First-principles data

Q: What does r2SCAN+rVV10 give for tetragonal (P42/nmc) Hf0.5Zr0.5O2 with P on 12.5% of the cation sites and compensating vacancies on 3.12% of the cation sites (stress-free, one quasi-random Zr14Hf13P4O64 cell) (remark: the tetragonal cell is distorted, and is tetragonal only on average)?
A: The average dynamical charge of P, Born (transverse) is 4.10 e, the average dynamical charge of Hf, Born (transverse) is 5.22 e, the average dynamical charge of Zr, Born (transverse) is 5.28 e and the average dynamical charge of O, Born (transverse) is -2.47 e.